- F/Si(111) at a coverage of one F on every top-layer Si atom, etch step (*Si)SiF3 + H2O(g) → *SiH + SiF3(OH)(g) (H2O breaking the last Si-Si back bond; once the site has reacted with 2 F2), A<sub>cell</sub> = 1.15 nm²: RPBE//r2SCAN+rVV10 (remark: r2SCAN+rVV10 missed its lab check on barriers; an adsorbed atom starts beneath the surface; other bonds change too) E<sub>act</sub> (adsorbed reactants → TS) 0.59 eV, transition-state energy relative to the separated reactants 0.73 eV, ΔE<sub>overall</sub> (maximum of later-state minus earlier-state energy, incl. desorption) 0.73 eV
- α-cristobalite SiO<sub>2</sub>(101) with single silanols (one OH per surface Si) at 4.9 per nm², reaction O-H* + MoOCl4 → O-MoOCl3* + HCl (first ligand exchange), in-plane supercell area 1.63 nm²: RPBE//r2SCAN+rVV10 (remark: r2SCAN+rVV10 missed its lab check on barriers) barrier height referenced to the adsorbed state 0.54 eV, transition-state energy relative to the separated reactants 0.83 eV, reverse barrier height with respect to the products in their adsorbed state 0.52 eV, ΔE‡_overall, largest rise from any state to a subsequent one, desorption step included 0.83 eV
- NH<sub>2</sub>/NH-terminated β-Si<sub>3</sub>N<sub>4</sub>(0001) (6.0 NH<sub>2</sub>/nm², 6.0 NH/nm²), etch step (*N)2SiF2 + HF(g) + iPrOH(g) → (*N)SiF3 + *NH + CH3(CH(CH3)(OH))(g) (HF breaking the Si-N back bond, with iPrOH as the proton's relay; once the site has reacted with 1 HF; the site also has a dative bond to *NH2), A<sub>cell</sub> = 1.50 nm²: r2SCAN+rVV10 (remark: this method missed its lab check on barriers; a lower adsorbed state, with the proton already passed, may exist; a lower path may exist) E<sub>act</sub> (adsorbed reactants → TS) 1.28 eV
- otherwise unpassivated Ge(001)-(2×1), reaction H* + H* → H2(g) (recombinative desorption) at neighbouring atoms of two dimers in one row (Ge-H and Si-H), in-plane supercell area 2.56 nm²: RPBE//r2SCAN+rVV10 (remark: r2SCAN+rVV10 missed its lab check on barriers) forward reaction barrier, E<sub>a</sub>,fwd 1.56 eV, reverse barrier height with respect to the products in their adsorbed state 0.52 eV
- bare rutile TiO2(110), reaction HfCl4 → HfCl3* + Cl* (dissociative adsorption), 1.15 nm² cell: rev-vdW-DF2//r2SCAN+rVV10 (remark: r2SCAN+rVV10 missed its lab check on barriers; sensitive to the slab's thickness) barrier height referenced to the adsorbed state 0.26 eV, transition-state energy relative to the separated reactants -1.54 eV, reverse reaction barrier 0.02 eV, overall energy barrier (largest rise from any state to a later one) 0.26 eV
- a-WO<sub>3</sub> surface (4.1 OH nm⁻²) representing the native oxide of tungsten, reaction O-H* + Ru(EtCp)2 → O-Ru(EtCp)* + EtCpH (Ru(EtCp)2 = bis(ethylcyclopentadienyl)ruthenium), in-plane cell area 1.46 nm²: r2SCAN+rVV10 (remark: this method missed its lab check on barriers; a lower path may exist; one patch of a glass that a learned potential made) surface reaction barrier starting from the adsorbed state 1.04 eV, transition-state energy relative to the separated reactants -0.12 eV